DFT results

Calculations on carbon diffusing interstitially in TaB2 [P6/mmm, hexagonal] (direction of minimum diffusion coefficient: [001]) with r²SCAN + harmonic transition-state theory (remark: not checked against measurements; the real crystal is probably full of vacancies, unlike this ideal one; most of the impurity would be trapped at vacancies, so a measured diffusivity would be lower) yield a log10 of the diffusion coefficient in m²/s at 100 °C of -17.6, a log10 of the diffusion coefficient in m²/s at 400 °C of -12.4, a log10 of the diffusion coefficient in m²/s at 800 °C of -10.1, an Arrhenius activation energy Ea of diffusion at 400 °C of 0.85 eV and a common logarithm of the diffusion frequency factor D₀ in m²/s at 400 °C of -6.1.

Calculations on an extra C atom in amorphous Ta75Si25 (mean over cells, no tunneling) with RPBE + harmonic transition-state theory on rescaled r²SCAN geometries and vibrations (remark: not checked against measurements; the glass itself settled at a site, which makes this unsure; a most stable site has a host atom moved to another place, and a lower one may have been missed; for H in metallic glasses such barriers are mostly above the measured ones; a learned potential made the glass; may be off by several orders of magnitude) yield a log₁₀ D (D in m²/s) at 25 °C of -48.0, a log₁₀ D (D in m²/s) at 100 °C of -39.7 and a log₁₀ D (D in m²/s) at 400 °C of -24.9.